Within r²SCAN, Y2Ir3AuGa4 in P-4m2 is found to have an unscreened intraband plasma energy of 4.13 eV, a lowest principal unscreened plasma frequency of 2.96 eV, a lowest plasmon energy of 14.88 eV, a plasmonic FOM (−Re ε/Im ε) at 633 nm of 0.23, a total solar absorptance of an opaque surface of 39 % and a luminous transmittance T$_{lum}$ for a 10 nm thin film of 28 %.
Mn2CrGa in P4/mmm was studied in r²SCAN, where its unscreened intraband plasma energy equals 4.29 eV, its lowest principal unscreened plasma frequency equals 3.45 eV, its lowest plasmon energy equals 14.89 eV, its plasmonic FOM (−Re ε/Im ε) at 633 nm equals 0.04, its total solar absorptance of an opaque surface equals 45 % and its luminous transmittance T$_{lum}$ for a 10 nm thin film equals 27 %.
Pd$_6$Ag$_5$Te in Immm was studied in r²SCAN, where its unscreened intraband plasma energy equals 4.07 eV, its lowest principal unscreened plasma frequency equals 3.70 eV, its plasmonic FOM (−Re ε/Im ε) at 633 nm equals 0.48, its total solar absorptance of an opaque surface equals 37 %, its luminous transmittance T$_{lum}$ for a 10 nm thin film equals 30 % and its hyperbolic bandwidth equals 0.00 eV.
Hf$_3$Zr$_3$CuSb$_2$ in P-62m was studied in r²SCAN, where its unscreened intraband plasma energy equals 2.97 eV, its lowest principal unscreened plasma frequency equals 1.50 eV, its lowest plasmon energy equals 17.51 eV, its total solar absorptance of an opaque surface equals 47 %, its luminous transmittance T$_{lum}$ for a 10 nm thin film equals 23 % and its hyperbolic bandwidth equals 0.00 eV.
Y$_5$MgAg$_4$ in P4/mmm was studied in r²SCAN, where its unscreened intraband plasma energy equals 4.14 eV, its lowest principal unscreened plasma frequency equals 3.77 eV, its lowest plasmon energy equals 11.32 eV, its plasmonic FOM (−Re ε/Im ε) at 633 nm equals 0.39, its total solar absorptance of an opaque surface equals 40 % and its luminous transmittance T$_{lum}$ for a 10 nm thin film equals 45 %.
Zr$_2$RhAu$_6$ in C2/m was studied in r²SCAN, where its unscreened intraband plasma energy equals 3.57 eV, its lowest principal unscreened plasma frequency equals 3.13 eV, its lowest plasmon energy equals 11.44 eV, its total solar absorptance of an opaque surface equals 45 %, its luminous transmittance T$_{lum}$ for a 10 nm thin film equals 21 % and its hyperbolic bandwidth equals 0.00 eV.
In5GaSn2 in Pbam was studied in r²SCAN, where its unscreened intraband plasma energy equals 7.69 eV, its lowest principal unscreened plasma frequency equals 7.20 eV, its lowest plasmon energy equals 11.76 eV, its plasmonic FOM (−Re ε/Im ε) at 633 nm equals 2.2, its total solar absorptance of an opaque surface equals 10 % and its luminous transmittance T$_{lum}$ for a 10 nm thin film equals 12 %.
Within r²SCAN, Hf$_3$Zr$_7$ in Immm is found to have an unscreened intraband plasma energy of 3.63 eV, a lowest principal unscreened plasma frequency of 3.35 eV, a lowest plasmon energy of 16.65 eV, a plasmonic FOM (−Re ε/Im ε) at 633 nm of 0.07, a total solar absorptance of an opaque surface of 39 % and a luminous transmittance T$_{lum}$ for a 10 nm thin film of 21 %.
Sc$_6$In$_2$O in Fm-3m was studied in r²SCAN, where its unscreened intraband plasma energy equals 2.08 eV, its lowest plasmon energy equals 12.92 eV, its total solar absorptance of an opaque surface equals 49 %, its luminous transmittance T$_{lum}$ for a 10 nm thin film equals 29 % and its interband ε$_2$ averaged over 800–2500 nm equals 27.
Within r²SCAN, Nb12Ga3Sn in Pmmm is found to have an unscreened intraband plasma energy of 3.16 eV, a lowest principal unscreened plasma frequency of 3.10 eV, a lowest plasmon energy of 19.27 eV, a total solar absorptance of an opaque surface of 37 %, a luminous transmittance T$_{lum}$ for a 10 nm thin film of 18 % and a hyperbolic bandwidth of 0.00 eV.
TiIrGa$_5$ in P4/mmm was studied in r²SCAN, where its unscreened intraband plasma energy equals 5.21 eV, its lowest principal unscreened plasma frequency equals 4.04 eV, its lowest plasmon energy equals 15.30 eV, its total solar absorptance of an opaque surface equals 43 %, its luminous transmittance T$_{lum}$ for a 10 nm thin film equals 23 % and its hyperbolic bandwidth equals 0.00 eV.
LaNiAl in P2$_1$/c was studied in r²SCAN, where its unscreened intraband plasma energy equals 2.21 eV, its lowest principal unscreened plasma frequency equals 1.89 eV, its lowest plasmon energy equals 12.33 eV, its total solar absorptance of an opaque surface equals 46 %, its luminous transmittance T$_{lum}$ for a 10 nm thin film equals 23 % and its hyperbolic bandwidth equals 0.00 eV.
Within r²SCAN, WNi$_2$Rh$_2$ in C2/m is found to have an unscreened intraband plasma energy of 4.07 eV, a lowest principal unscreened plasma frequency of 3.89 eV, a plasmonic FOM (−Re ε/Im ε) at 633 nm of 0.04, a total solar absorptance of an opaque surface of 34 %, a luminous transmittance T$_{lum}$ for a 10 nm thin film of 12 % and a hyperbolic bandwidth of 0.00 eV.
Within r²SCAN, Mg$_3$Zn$_4$Ga$_2$ in C2/m is found to have an unscreened intraband plasma energy of 6.73 eV, a lowest principal unscreened plasma frequency of 5.89 eV, a lowest plasmon energy of 12.72 eV, a total solar absorptance of an opaque surface of 25 %, a luminous transmittance T$_{lum}$ for a 10 nm thin film of 8 % and a hyperbolic bandwidth of 0.00 eV.
Within r²SCAN, Mg$_2$In$_9$Sn in P4/mmm is found to have an unscreened intraband plasma energy of 7.29 eV, a lowest principal unscreened plasma frequency of 6.91 eV, a lowest plasmon energy of 11.41 eV, a plasmonic FOM (−Re ε/Im ε) at 633 nm of 2.7, a total solar absorptance of an opaque surface of 10 % and a luminous transmittance T$_{lum}$ for a 10 nm thin film of 14 %.
PtZn$_2$Ga$_8$ in C2/m was studied in r²SCAN, where its unscreened intraband plasma energy equals 5.58 eV, its lowest principal unscreened plasma frequency equals 4.40 eV, its lowest plasmon energy equals 14.06 eV, its plasmonic FOM (−Re ε/Im ε) at 633 nm equals 0.42, its total solar absorptance of an opaque surface equals 28 % and its luminous transmittance T$_{lum}$ for a 10 nm thin film equals 13 %.
Ta2Nb3Mo2 in R-3m was studied in r²SCAN, where its unscreened intraband plasma energy equals 6.45 eV, its lowest principal unscreened plasma frequency equals 6.28 eV, its lowest plasmon energy equals 10.84 eV, its plasmonic FOM (−Re ε/Im ε) at 633 nm equals 0.13, its total solar absorptance of an opaque surface equals 33 % and its luminous transmittance T$_{lum}$ for a 10 nm thin film equals 19 %.
Within r²SCAN, Hf$_2$Ni$_3$IrSi$_4$ in P-4m2 is found to have an unscreened intraband plasma energy of 3.51 eV, a lowest principal unscreened plasma frequency of 3.42 eV, a lowest plasmon energy of 20.29 eV, a total solar absorptance of an opaque surface of 48 %, a luminous transmittance T$_{lum}$ for a 10 nm thin film of 23 % and a hyperbolic bandwidth of 0.00 eV.
Within r²SCAN, TiRhPtGa in I-4m2 is found to have an unscreened intraband plasma energy of 2.66 eV, a lowest principal unscreened plasma frequency of 1.86 eV, a lowest plasmon energy of 13.85 eV, a total solar absorptance of an opaque surface of 46 %, a luminous transmittance T$_{lum}$ for a 10 nm thin film of 15 % and a hyperbolic bandwidth of 0.00 eV.
Within r²SCAN, Zr$_2$NiAu$_3$Al$_2$ in P3m1 is found to have an unscreened intraband plasma energy of 3.01 eV, a lowest principal unscreened plasma frequency of 1.86 eV, a lowest plasmon energy of 14.02 eV, a total solar absorptance of an opaque surface of 50 %, a luminous transmittance T$_{lum}$ for a 10 nm thin film of 21 % and a hyperbolic bandwidth of 0.05 eV.
Zr$_9$W$_4$Ni in P6$_3$/mmc was studied in r²SCAN, where its unscreened intraband plasma energy equals 1.93 eV, its lowest principal unscreened plasma frequency equals 1.87 eV, its lowest plasmon energy equals 18.63 eV, its plasmonic FOM (−Re ε/Im ε) at 633 nm equals 0.13, its total solar absorptance of an opaque surface equals 38 % and its luminous transmittance T$_{lum}$ for a 10 nm thin film equals 19 %.
Within r²SCAN, La$_2$Ni$_4$SnGe$_3$ in P-4m2 is found to have an unscreened intraband plasma energy of 4.33 eV, a lowest principal unscreened plasma frequency of 3.51 eV, a lowest plasmon energy of 14.96 eV, a plasmonic FOM (−Re ε/Im ε) at 633 nm of 0.06, a total solar absorptance of an opaque surface of 45 % and a luminous transmittance T$_{lum}$ for a 10 nm thin film of 36 %.
Mo2IrB2 in Pnnm was studied in r²SCAN, where its unscreened intraband plasma energy equals 3.41 eV, its lowest principal unscreened plasma frequency equals 2.79 eV, its plasmonic FOM (−Re ε/Im ε) at 633 nm equals 0.28, its total solar absorptance of an opaque surface equals 35 %, its luminous transmittance T$_{lum}$ for a 10 nm thin film equals 17 % and its hyperbolic bandwidth equals 0.00 eV.
Within r²SCAN, BaAg in Cmcm is found to have an unscreened intraband plasma energy of 3.71 eV, a lowest principal unscreened plasma frequency of 2.96 eV, a lowest plasmon energy of 7.38 eV, a plasmonic FOM (−Re ε/Im ε) at 633 nm of 0.56, a total solar absorptance of an opaque surface of 43 % and a luminous transmittance T$_{lum}$ for a 10 nm thin film of 48 %.
Sc₄SiPTe₂ in P2/m was studied in r²SCAN, where its unscreened intraband plasma energy equals 3.22 eV, its lowest principal unscreened plasma frequency equals 2.44 eV, its lowest plasmon energy equals 16.72 eV, its total solar absorptance of an opaque surface equals 60 %, its luminous transmittance T$_{lum}$ for a 10 nm thin film equals 39 % and its hyperbolic bandwidth equals 0.10 eV.
Sr$_3$AgAl$_4$ in Pmmn was studied in r²SCAN, where its unscreened intraband plasma energy equals 2.70 eV, its lowest principal unscreened plasma frequency equals 0.70 eV, its lowest plasmon energy equals 11.23 eV, its plasmonic FOM (−Re ε/Im ε) at 633 nm equals 0.09, its total solar absorptance of an opaque surface equals 46 % and its luminous transmittance T$_{lum}$ for a 10 nm thin film equals 28 %.
Sr$_2$YSe$_3$ in P-3m1 was studied in r2SCAN+rVV10, where its unscreened intraband plasma energy equals 3.10 eV, its lowest principal unscreened plasma frequency equals 1.50 eV, its lowest plasmon energy equals 1.67 eV, its interband absorption edge equals 0.82 eV, its energy width of the transparent range above the plasmon equals 1.69 eV and its total solar absorptance of an opaque surface equals 65 %.
LaPd$_3$Pt$_2$ in P6/mmm was studied in r²SCAN, where its unscreened intraband plasma energy equals 4.52 eV, its lowest principal unscreened plasma frequency equals 3.48 eV, its lowest plasmon energy equals 7.55 eV, its plasmonic FOM (−Re ε/Im ε) at 633 nm equals 0.18, its total solar absorptance of an opaque surface equals 37 % and its luminous transmittance T$_{lum}$ for a 10 nm thin film equals 20 %.
BaAuBi$_2$ in Cmcm was studied in r2SCAN+rVV10, where its unscreened intraband plasma energy equals 4.44 eV, its lowest principal unscreened plasma frequency equals 1.81 eV, its lowest plasmon energy equals 10.34 eV, its total solar absorptance of an opaque surface equals 47 %, its luminous transmittance T$_{lum}$ for a 10 nm thin film equals 35 % and its hyperbolic bandwidth equals 0.18 eV.
NiPd$_3$Sn$_2$ in Ibam was studied in r²SCAN, where its unscreened intraband plasma energy equals 2.94 eV, its lowest principal unscreened plasma frequency equals 2.41 eV, its lowest plasmon energy equals 14.67 eV, its plasmonic FOM (−Re ε/Im ε) at 633 nm equals 0.34, its total solar absorptance of an opaque surface equals 37 % and its luminous transmittance T$_{lum}$ for a 10 nm thin film equals 25 %.
Mg$_8$InSn$_4$ in Pm-3m was studied in r²SCAN, where its unscreened intraband plasma energy equals 4.15 eV, its lowest plasmon energy equals 11.97 eV, its total solar absorptance of an opaque surface equals 44 %, its luminous transmittance T$_{lum}$ for a 10 nm thin film equals 14 % and its interband ε$_2$ averaged over 800–2500 nm equals 18.
Within r²SCAN, Pt2AlCrO8 in Immm is found to have an unscreened intraband plasma energy of 1.80 eV, a lowest principal unscreened plasma frequency of 1.61 eV, a lowest plasmon energy of 1.16 eV, an energy width of the transparent range above the plasmon of 0.30 eV, a total solar absorptance of an opaque surface of 74 % and a luminous transmittance T$_{lum}$ for a 10 nm thin film of 70 %.